Computed values

Q: What does HSE06 give for MoNi5 [#2]?
A: The calculated electronic band gap is 0.0 eV.

Task: estimate the r2SCAN result for Cs3KAu2AsP [#6] ((001)-plane biaxial strain: -1%).
Answer: longest Au–X distance (X = first-shell neighbor) 2.510 Å and strain component in the direction normal to (001) 1.323 %

Task: estimate the r2SCAN+D3(BJ) result for Hf4TeSe3 [I4mm].
Answer: volume 21 Å³ per atom

Q: What does PET-OMat-S (machine-learned potential) give for ordered MnIn0.5Al0.5 [#123] (keeping the Mn2InGa lattice) (remark: without LO-TO splitting)?
A: The highest phonon wavenumber at q = 0 (without LO–TO splitting) is 288 cm⁻¹.

Task: estimate the PET-OMAD-S (machine-learned potential) result for YSc2Rh3 [#123].
Answer: bulk elastic modulus 129 GPa

Q: What does MS0 give for Co2Sn3Pb [Fmm2] (at 8 GPa)?
A: The density of states N(E) averaged over approximately EF ± 0.2 eV is 0.385 states/eV per atom.

Task: estimate the HSE06+BSE result for Rb2PbSe2O8 [#166].
Answer: ground-state direct-exciton binding energy 1.551 eV, EX (lowest bright state) 4.091 eV and refractive index at 589 nm including excitonic effects 1.923

Q: What does HSE06 give for CoCu2 [#164]?
A: The net magnetic moment μ is 0.7 Bohr magnetons per atom.